Calculated properties

Ba2NiAg3Si2 (P3m1), at 6 GPa by DFT-PBEsol → calculated bandgap energy 0.00 eV